DFT results

According to r²SCAN, Be_Si–O_i in 4H-SiC (P63mc, hexagonal) (4H polytype, 0 charge state, Si site with 4 C neighbors at 1.89–1.90 Å) (remark: such values missed their lab check) has a mean initial-state C 1s binding energy shift of 2 atoms at 1.9 Å from the defect centre, relative to the pristine crystal of 1.95 eV, an initial-state C 1s BE shift vs. pristine bulk (one atom, 2.0 Å from defect center) of -1.00 eV, an initial-state C 1s BE shift vs. pristine bulk (one atom, 2.1 Å from defect center) of -0.81 eV, an initial-state Si 2p BE shift vs. pristine bulk (one atom, 2.9 Å from defect center) of -0.11 eV, a mean initial-state Si 2p binding energy shift of 2 atoms at 3.0 Å from the defect centre, relative to the pristine crystal of 0.39 eV and a silicon 2p initial-state chemical shift in binding energy, referenced to the perfect lattice and averaged over the 2 atoms in the lower-valued of 2 distinct sets lying 3.1 Å from the centre of the defect of -0.28 eV.